Compound; Space group; Case; Method; Result
rhombohedral BePb4S5; R-3m; -; PBEsol; E_form -0.44 eV/atom
UO2Br; Cmcm; -; LDA; highest spin magnetic moment among all atomic sites 0.971 Bohr magnetons
full-Heusler Ru2SiTi; -; +1% axial strain in the [110] direction; PET-OMat-S (machine-learned potential); "E_strain 1.287 meV/atom; σ (uniaxial, tension positive) 3.070 GPa"
monoclinic AgHgLiSe4Si; Pc; -; PBEsol; "unit-cell parameter a 6.794 Å; b-axis lattice constant 7.177 Å; unit-cell edge length c 10.51 Å; ρ 5.591 g cm⁻³; average nearest-neighbor distance ⟨dNN⟩ 2.396 Å; conventional unit cell angle β 130.2 degrees"
Y2AuMg; Fm-3m; -; HSE06; "average DOS within approximately ±0.2 eV of the Fermi level 0.568 states/eV per atom; Fermi velocity averaged over the Fermi surface 5.541 10⁵ m/s"
hexagonal Rn; P63/mmc; -; HSE06+BSE; "binding energy of the first direct exciton 1.093 eV; EX (lowest bright state) 4.972 eV; BSE refractive index at 589 nm 1.694"
cubic Be4GeOs; F-43m; -; PBEsol; "νH 0.305; longitudinal wave velocity of the polycrystalline aggregate 5.874 km/s; S-wave velocity of the polycrystalline material 3.109 km/s; θD^el 487.8 K"
rhombohedral BaPbSeTe; R3m; -; HSE06; calculated electronic band gap 2.25 eV